Computed values

Within r2SCAN+rVV10, a vacuum-separated HfO2 (110) slab containing 6 cation planes and constructed from the tetragonal structure (space group P42/nmc) (indexed on a 3.6 × 3.6 × 5.2 Å cell, with 3 H2O taken up on each face per 26 Å² cell) (remark: the same calculation in HSE06 missed its lab check; some molecules are loosely bound and turn easily; sensitive to the arrangement of H; the k-mesh can miss a band edge) is found to have a bulk-referenced ionization potential (average of the two surfaces) of 6.06 eV.
Within one-shot HSE06 on r2SCAN+rVV10 orbitals and geometries, a free-standing (101) film of 8 cation layers cut from polar orthorhombic (Pca21) ZrO2 (polar axis c, with 3 H2O taken up on each face and 1 × (H⁺ taken off on the positive face and H⁺ added on the negative face) per 37 Å² cell) (remark: this method missed its lab check; sensitive to the arrangement of H; the k-mesh can miss a band edge) is found to have a bulk-referenced IP on the positive side of the polarization of 6.21 eV and a bulk-based ionization potential (IP) of the negative polar face of 6.46 eV.